First-principles data

Compound; Space group; Case; Functional; Remark; Result
Sc6Te2Se; C2/m, no. 12; neutral Se_i, vs. pure elements, 27 atoms/cell; PET-OMat-S (machine-learned potential); -; ΔE_f -1.02 eV
Hf4NO (001); P21/c, no. 14; thickness t = 14.0 Å; DFT-HSE06; -; calculated VBM–CBM gap 0.00 eV
Sc3Zr2Co2; -; (001) film, about 15 Å thick (on the ordered crystal's own axes); MS-PBEl; -; calculated VBM–CBM gap 0.00 eV
Ba2Pd4AuGe3; P-4m2, no. 115; neutral V_Ge (4-fold site), vs. pure elements, 30 atoms/cell; DFT (LDA); doubtful: it includes the strain energy of another functional's geometry; ΔE_f 1.00 eV